a-SiO₂ functionalized with OH at 4.1 groups/nm², Al atom (in AlCl2; bonded to 2 Cl, and to 2 O of the surface) of the adsorbed product of the step O-H* + AlCl3 → O-AlCl2* + HCl, adsorption density 0.69 nm⁻²; r2SCAN on r2SCAN+rVV10 geometries (remark: one small patch, and a learned potential made the glass; the surface is metastable, as it has a lower form; the product may have lower forms); ground-state Bader charge of Al: 2.44 e; net Bader charge of the core-ionized aluminum atom, core-hole charge included: 2.76 e; extra electrons in the adsorbate's Bader volumes with the core hole relative to the ground state (overestimate of charge transfer): 0.26
glassy Ga₂O₃, metal atom (of those within 4 Å) whose 1s level changes most at interstitial H (charge +1); HSE06 ΔSCF on r2SCAN geometries (remark: not checked against measurements; a learned potential made the glass; some sites include a lasting rearrangement of the glass); 1σ spread of the Ga 2p core-level binding-energy shift over 16 sites where that atom is Ga: 0.33 eV
amorphous In-Ga oxide (In:Ga = 1:1), In atom (bonded to 4 O and 1 H; to 5 O without the defect; 1.97 Å from the defect) at an O vacancy holding one H (charge -1; as H on metal; the missing O was bonded to 3 In; nearest metals In at 1.6 Å, In at 2.1 Å, Ga at 3.1 Å, In at 3.5 Å and In at 3.6 Å); HSE06 on r2SCAN geometries (remark: such values missed their lab check, which had only other elements; a learned potential made the glass; it may ionize in a larger cell; metals trap two of the electrons, and in HSE06 such forms are almost never as stable as charge +1); ¹¹⁵In quadrupole coupling C_Q (eQV_zz/h): 298 MHz
gaseous RuCp, name: (cyclopentadienyl)ruthenium; PBE0-D3(BJ)//ωB97X-D3(BJ) (remark: not checked against measurements; a ground state's spin is unsure); electron affinity (adiabatic): 0.55 eV; vertical detachment energy of the anion: 0.87 eV
diamond cubic Si in Fd-3m, interstitial Y, charge 0, spin 3/2, about Td symmetry, nucleus: Si with 4 Si at 2.35 Å, 5.97 Å from the atom with the most spin, mean of 12 alike; PBEsol on HSE06 geometries (remark: the ground state is unsure; probably depends on the cell's size; the isotropic part lacks core polarization); Fermi-contact hyperfine coupling a for silicon-29: -6.84 MHz; anisotropic HF interaction constant b for ²⁹Si (defined by A∥ = a + 2b): -0.22 MHz
the gas-phase reaction GaF2Cl → GaF2 + Cl; ωB97M(2)//PBE0-D3(BJ) (remark: not checked against measurements); bond strength as the dissociation enthalpy at T = 298 K: 399.8 kJ mol⁻¹
CH₂CHC adsorbed on θ-CuAl₂(001) with Al termination; r2SCAN+rVV10//rev-vdW-DF2 (remark: the same calculation in rev-vdW-DF2 missed its lab check); formation energy (reference species: CH₄(g), H₂(g)): 3.42 eV
dissociation of adsorbed CH₃N into adsorbed CH₂N and an adsorbed H atom on Si-terminated IrSi(011) (axes b < a < c); RPBE//rev-vdW-DF2; E_a from the adsorbed reactant: 0.40 eV
gaseous WF3Cl3, name: trichlorotrifluorotungsten; binary-encounter-Bethe (BEB) theory on Hartree-Fock orbitals with an ωB97M-V threshold (remark: not checked against measurements; Hartree-Fock's electronic state may differ from DFT's); Maxwellian EII rate coefficient at kT_e = 2 eV: 9.9e-17 m³/s; Maxwellian EII rate coefficient at kT_e = 3 eV: 1.2e-15 m³/s; Maxwellian EII rate coefficient at kT_e = 5 eV: 1.1e-14 m³/s; Maxwellian EII rate coefficient at kT_e = 10 eV: 7.5e-14 m³/s
the reaction CHCHO* → C2H2* + O* on Ni(111); rev-vdW-DF2 (remark: not checked against measurements); surface reaction energy ΔE, each adsorbate in its own cell: -0.75 eV
the gas-phase dissociative ionization e⁻ + RuCpCl → RuCp⁺ + Cl + 2 e⁻; r2SCAN-D4//ωB97X-D3(BJ) (remark: not checked against measurements); thermochemical reaction threshold ΔE(0 K): 10.82 eV
monoclinic (P21/c) ZrO2 with La on 12.5% of the cation sites and compensating vacancies on 3.12% of the O sites, with the dopants filling adjacent cation planes in turn, normal to the polar phase's a axis, stress-free, Zr28La4O62 cell; r2SCAN+rVV10 (remark: not checked against measurements; a more distorted form of the stress-free polar phase is lower); E − E_Pca2_1: -14.3 meV per formula unit
bare copper(111), reaction Hthd → C11H19O2* + H* (by C-H scission; Hthd = 2,2,6,6-tetramethyl-3,5-heptanedione (enol)), surface cell area 1.48 nm²; RPBE//r2SCAN+rVV10 (remark: not checked against measurements); reaction energy before product desorption, relative to the separated reactants: 2.22 eV
α-Al₂O₃ in No. 167, Gd-for-Al substitution (Gd_Al), growth conditions chosen to minimise the dopant's formation energy, chemical potentials of -1.64 eV (Gd) and -0.11 eV (Al) referenced to the elements; r2SCAN with HSE06 band edges (remark: the guest's 4f shell is frozen; not checked against measurements); formation energy in the 0 charge state with the Fermi level at the valence band maximum: 3.36 eV; formation energy in the -1 charge state with the Fermi level at the valence band maximum: 11.96 eV; formation energy in the -2 charge state with the Fermi level at the valence band maximum: 20.24 eV; defect formation energy E^f for a mid-gap Fermi level: 3.36 eV
gaseous ClCO, name: chloroformyl radical; PBE0-D3(BJ)//ωB97X-D3(BJ) (remark: not checked against measurements); vertical IE: 10.28 eV; VEA: 1.33 eV; adiabatic electron affinity (anion is a weakly bound complex of fragments): 3.03 eV; anion VDE (anion is a weakly bound complex of fragments): 3.68 eV
near-interface N dangling bond with two Si back bonds for Si₃N₄ on polar-oriented GaN, 2.4 Å into the amorphous Si3N4 from interface 2, the N face, (000-1), of GaN against Si3N4, total charge 0, reaction: N• + H2 → N-H + H; r2SCAN+rVV10 + transition-state theory with a kT/h prefactor (remark: one path at one site in one model; the released atom ends up bonded, not free; not checked against measurements); common logarithm of the forward rate coefficient in s⁻¹, with zero-point correction, at 125 °C: 3.3; common logarithm of the forward rate coefficient in s⁻¹, with zero-point correction, at 400 °C: 7.5
gas-phase reaction Sc(tBu)3 → Sc(tBu)2 + tBu; CCSD(T)//PBE0-D3(BJ) (remark: not checked against measurements); bond strength as the dissociation enthalpy at T = 298 K: 269.8 kJ mol⁻¹
gaseous RuBr4; ωB97M(2)//PBE0-D3(BJ); energy of the quintet relative to the singlet: 43.5 kJ/mol; energy of the triplet relative to the singlet: 37.2 kJ mol⁻¹
Si₃H₈ on Si-terminated RhSi(011) in the MnP structure, indexed with b < a < c; optB88-vdW//rev-vdW-DF2 (remark: the same calculation in rev-vdW-DF2 missed its lab check on binding energies; some starts fell apart, so it may be short-lived); adsorption free energy in the harmonic approximation at 200 °C and 10 Pa: 0.53 eV; adsorption free energy in the harmonic approximation at 300 °C and 10 Pa: 0.84 eV; adsorption free energy in the harmonic approximation at 400 °C and 10 Pa: 1.15 eV
AlCp adsorbed on Al/Co-terminated CoAl(110); detailed balance with unit sticking on optB88-vdW//rev-vdW-DF2 (remark: the same calculation in rev-vdW-DF2 missed its lab check on binding energies); log10(k_d/s⁻¹) for desorption at 200 °C: -14.2; log10(k_d/s⁻¹) for desorption at 300 °C: -8.9; log10(k_d/s⁻¹) for desorption at 400 °C: -5.3
amorphous SiO2 with one OH group to six Si (modelled as Si36O75H6), reaction Si-OH + HF → Si-F + H2O of one molecule with one Si-OH bond, at one 1.61 Å bond picked as typical, with the attacked Si bonded to 4 O, and the leaving O to 1 H and 1 Si at an angle of 119° to the bond; rev-vdW-DF2 on r2SCAN+rVV10 geometries (remark: not checked against measurements; the glass is a bond-switching model); E(pre-reaction complex) − E(empty glass) − E(free molecule): -0.35 eV
freestanding Hf₀.₅Zr₀.₅O₂ membrane with (101) faces and 8 cation layers, derived from the polar oIII polymorph (Pca2_1), polar axis [001], Hf planes alternating with Zr planes, adsorbed F⁻ (positive face) and F on O sites (negative face), each at a coverage of 2 per 37 Å²; r2SCAN+rVV10 (remark: not checked against measurements; it may have no barrier to the lower form; only metastable); mean Bader charge of the cations in cation layer 1 from the face the polarization points toward: 2.63 e; mean Bader charge of the cations in cation layer 2 from the face the polarization points toward: 2.67 e; mean Bader charge of the cations in cation layer 3 from the face the polarization points toward: 2.67 e; mean Bader charge of the cations in cation layer 4 from the face the polarization points toward: 2.67 e; mean Bader charge of the cations in cation layer 5 from the face the polarization points toward: 2.67 e; mean Bader charge of the cations in cation layer 6 from the face the polarization points toward: 2.67 e
rock-salt MgO supercell with 4 of its 16 Mg atoms replaced by Be, single SQS, (111) film under +2% biaxial strain, space group P1; DFT (PBEsol) (remark: not checked against measurements; for one orientation of the dopants); ΔE_strain relative to the unstrained structure: 13.4 meV per formula unit; mean in-plane stress (positive for tension): 5.7 GPa
pristine (111) face of Cu₂O, ordered monolayer of the carboxylic acid C12H24O2 (R-COOH → RCOO* + H*, R = undecyl, H* on a surface anion), grafting density 3.23 molecules/nm², 1 per simulation cell; BEEF-vdW on rev-vdW-DF2 geometries (remark: this kind of calculation missed its lab check; such changes were mostly too negative; a non-stoichiometric surface may be more stable; protons moved, so the layer isn't quite the equation's product; includes a rearrangement of the surface); surface-dipole contribution to the work function change on coating (vacuum-level step, no band bending): -1.28 eV
low-density amorphous structure of InGaZnO₄ at 5.24 grams per cubic centimetre, O atom (of a hydroxyl; neighbours Ga at 1.88 Å (which has 4 O), In at 2.15 Å (5 O); H at 0.966 Å; 0.97 Å from the defect) at interstitial H (charge +1; as a hydroxyl; nearest metals Ga at 2.4 Å, In at 2.6 Å, Zn at 3.2 Å, Zn at 3.4 Å and Ga at 3.8 Å); LAK with a full core hole on r2SCAN geometries (remark: such values missed their lab check; a learned potential made the glass; the structure isn't a minimum in HSE06); E_onset(with defect) − E_onset(without defect) for the same atom's O K-edge absorption: 1.79 eV; change in oxygen K-edge X-ray absorption centroid energy from that of the same atom without the defect: 1.10 eV
GaN in the wurtzite structure, biaxially strained (0%) (0001) film, coherent polarization reversal through the layered hexagonal phase; DFT (LDA) (remark: the same calculation in r2SCAN+rVV10 missed its lab check; real films switch at far lower fields); intrinsic E_c from the steepest slope of the path (forward): 47.7 MV/cm; homogeneous-switching coercive field from the path's steepest slope, backward: 47.7 MV/cm
bare molybdenum(110), bis(cyclopentadienyl)dihydridomolybdenum adsorbed on a full inhibitor layer of acetic acid (bound by AcOH → C2H3O* + O* + ½ H2; 3.9 per nm²), less one molecule per cell,, surface cell area 1.54 nm²; optB88-vdW//r2SCAN+rVV10 (remark: not checked against measurements); non-dissociative adsorption energy (negative if bound): -1.24 eV
gaseous dimethyl disulfide (Me2S2), C atom (bonded to 3 H and S; one of 2 alike), free gas-phase molecule; r2SCAN+rVV10; d(C–H): 1.09 angstrom; d(C–S): 1.81 angstrom
amorphous HfO₂ with 6.7 OH per 100 Å² of surface, reaction O-H* + Ru(EtCp)2 → O-Ru(EtCp)* + EtCpH (Ru(EtCp)2 = bis(ethylcyclopentadienyl)ruthenium) at a full inhibitor layer of aniline (bound by aniline + OH* → C6H6N* + H2O; 4.2 per nm²), less one molecule per cell,, 1.19 nm² periodic slab, gas held at 10 Pa; transition-state theory on rev-vdW-DF2//r2SCAN+rVV10 (remark: not checked against measurements; no saddle was found; one patch of a glass that a learned potential made; the products lie above the transition state; with estimated vibrations); log10 of the net rate per site in s⁻¹ at 150 °C, ignoring competing reactions: -15.9; log10 of the net rate per site in s⁻¹ at 250 °C, ignoring competing reactions: -12.4; log10 of the net rate per site in s⁻¹ at 350 °C, ignoring competing reactions: -10.4
sinoite (Si₂N₂O), B–H complex (B_Si–Hᵢ), charge 0, C1 symmetry, local vibrational mode: the highest of 2, mainly a stretch of O-H; DFT (r2SCAN); harmonic vibrational frequency: 3796 1/cm; harmonic frequency with the defect's H replaced by D: 2764 1/cm; harmonic wavenumber after ¹⁶O → ¹⁸O isotopic substitution of one oxygen atom 0.96 Å from the defect's hydrogen: 3784 1/cm
CH₃CH₂CH₂CH₂(a) → CH₃CH₂CH₂CH(a) + H(a) on RhAl(110)-Al/Rh; harmonic transition-state theory on rev-vdW-DF2 (remark: this method missed its lab check on barriers); log10 of the rate constant of the forward reaction in s⁻¹ at 200 °C: 6.8; log10 of the rate constant of the forward reaction in s⁻¹ at 300 °C: 7.9; log10 of the rate constant of the forward reaction in s⁻¹ at 400 °C: 8.7; log10 of the site-normalized backward rate constant in s⁻¹ at unit coverages, 300 °C: 8.9
amorphous 1:1:4 indium-gallium-zinc oxide, Zn atom (neighbours O at 1.87, 2.01 and 2.17 Å; H at 1.63 Å; nearest metal Ga at 2.62 Å; 1.37 Å from the defect) at an O vacancy holding one H (charge 0; as H on metal; the missing O was bonded to 2 Ga and 2 Zn; nearest metals Zn at 1.4 Å, Ga at 1.9 Å, Ga at 2.3 Å, Zn at 2.6 Å and Zn at 3.0 Å); HSE06 on r2SCAN geometries (remark: a learned potential made the glass; this form is never the stable one in HSE06); s-projected atomic spin population (PAW sphere): -0.003 electrons; p contribution to the atom's net spin in its projector augmented-wave (PAW) sphere: 0.001 electrons; d contribution to the atomic spin moment inside the PAW sphere: 0.018 electrons